Computed values

CsLiO in P4/nmm by hybrid DFT (HSE06) -> CBM effective mass 0.60 mₑ
SrSe3 in P-421m, no. 113 by DFT-PBEsol (remark: doubtful) -> mh* (harmonic average over directions) 0.917 mₑ